Formula; Space group; Functional; Volume [Å³/atom]
BeBCN3; P63/m, #176; HSE06; 11.3